Calculated properties

Ni(CH₃CH(CH₃)NCHCHNC(CH₃)CH₃)(ads) on NiAl(110) (Al/Ni-terminated) was studied in rev-vdW-DF2, where its shortest bond from adsorbate Ni to surface Ni equals 2.42 Å, its shortest bond from adsorbate Ni to surface Al equals 2.46 Å, its shortest bond from adsorbate N to surface Al equals 1.99 Å, its longest C-C bond length within the adsorbate equals 1.53 Å, its longest Ni-N bond length within the adsorbate equals 2.04 Å and its longest C-N bond length within the adsorbate equals 1.50 Å.
Ni(CH₂CHCH) adsorbed on the Ni (111) facet was studied in rev-vdW-DF2, where its shortest bond from adsorbate Ni to surface Ni equals 2.30 Å, its shortest bond from adsorbate C to surface Ni equals 2.00 Å, its shortest bond from adsorbate H to surface Ni equals 1.83 Å, its Ni-C bond length within the adsorbate equals 1.95 Å, its longest C-H bond length within the adsorbate equals 1.14 Å and its longest C-C bond length within the adsorbate equals 1.45 Å.